compound  symmetry  system  method  remark  result
Sc3Se2S  Immm  (001)-oriented surface, thickness t = 5.7 Å  MS-B86bl  doubtful: it includes the strain energy of another functional's geometry  surface energy σ 0.63 J/m2
Sc2N  P6_3mc  (11-20)-oriented surface, thickness t = 8.0 Å  r2SCAN+D3(BJ)  -  density of states N(E) averaged over approximately EF ± 0.2 eV 0.896 states/eV per atom
CsMo3S3  P6_3/m  substitutional Ru on the Mo site, 1/12 substitution  HSE06  doubtful: the moment doesn't fit the electron count, so bands are partly filled on this k-mesh  theoretical maximum bandgap in the neighbourhood of the Fermi energy 0.207 eV; theoretical occupied-unoccupied gap 0.000 eV; M_tot per cell 1 μ_B; maximum site-projected spin moment 0.368 μ_B
Pt2Ni5  C2/m  -  PBEsol  -  a-axis lattice constant 8.017 angstrom; unit-cell edge length b 3.653 angstrom; unit-cell parameter c 5.729 angstrom; ρ 13.69 g/cm3; mean nearest-neighbour distance 2.478 angstrom; lattice parameter β (conventional cell) 98.67 deg
Ba3Sr  C2/m  (100) surface, 9.2 Å film  r2SCAN  -  density of states N(E) averaged over approximately EF ± 0.2 eV 1.404 states/eV per atom
Pt5S2Se3Te5  P3m1  neutral Se-on-Pt antisite (site 2 of 5), 60-atom cell, from the pure elements  rVV10  -  formation energy 1.43 eV
Nb5Te  Cmmm  -  r2SCAN  -  a-axis lattice constant 4.587 angstrom; unit-cell edge length b 13.77 angstrom; unit-cell parameter c 3.514 angstrom
Ru4Zn2GaGe  P4/mmm  neutral Ge-on-Ru antisite, calculated in a cell of 32 atoms  MS1  -  density of states N(E) averaged over approximately EF ± 0.4 eV 0.792 states/eV per atom
Ta2NbO6  P42/mnm  -  MACE-MPA-0 (machine-learned potential)  -  elastic stiffness c44 66.81 GPa; Poisson's ratio (Voigt–Reuss–Hill average) 0.348
B2 RuSi  -  substitutional Cu on the Si site, 1/16 substitution  r2SCAN+SOC  -  density of states N(E) averaged over approximately EF ± 0.4 eV 0.216 states/eV per atom
SrSnS2  P2_1/m  (100)-oriented surface, thickness t = 8.4 Å  optB86b-vdW  -  theoretical Eg^dir 1.450 eV
Ba2SrZn  -  (110) film, about 8 Å thick, with La for the outermost Ba  r2SCAN  -  density of states N(E) averaged over approximately EF ± 0.2 eV 1.262 states/eV per atom